DFT results

According to r2SCAN on HSE06 geometries, Cu on Y's site in cubic Y2O3 in Ia-3 (charge 0, spin 1, on the Y site with 6 O at a mean 2.28 Å, about S6 symmetry, nucleus: Y with 6 O at 2.25 to 2.32 Å, 3.44 Å from the atom with the most spin, mean of 6 alike) (remark: hardly checked against measurements for such a metal; the isotropic part lacks core polarization) has an A_iso(⁸⁹Y) of 1.14 MHz and a ⁸⁹Y uniaxial hyperfine constant (A∥ − a_iso)/2 of -0.14 MHz.
At the HSE06 level, a complex of Sc replacing Hf and Y replacing Zr in ordered Hf0.5Zr0.5O2 in Pc, no. 7 (polar orthorhombic phase, Hf and Zr in alternate (001) planes, charge -1, spin 1/2, about C1 symmetry, nucleus: Y with 8 O at 2.15 to 3.07 Å, part of the defect, 2.37 Å from the atom with the most spin) (remark: this charge is never the stable one; the isotropic part lacks core polarization) shows an A_iso(⁸⁹Y) of 1.99 MHz and a ⁸⁹Y uniaxial hyperfine constant (A∥ − a_iso)/2 of -0.52 MHz.